Computed values

[DFT-r2SCAN] tetragonal LaPdGe₃ in I4mm, No. 107 (remark: metallic, and in good metals electrons carry most of the heat): ratio of bulk modulus to shear modulus = 2.41, P-wave velocity VP = 4.44 km s⁻¹, shear sound velocity = 2.30 km s⁻¹, average sound velocity = 2.57 km s⁻¹, ΘD = 281 K, κ_min = 0.68 W m-1 K-1
[DFT-r2SCAN] hexagonal Ti₅Al in P6̄2m, No. 189 (remark: metallic, and in good metals electrons carry most of the heat): ratio of bulk modulus to shear modulus = 1.78, P-wave velocity VP = 6.94 km s⁻¹, shear sound velocity = 3.94 km s⁻¹, average sound velocity = 4.38 km s⁻¹, ΘD = 508 K, κ_min = 1.3 W m-1 K-1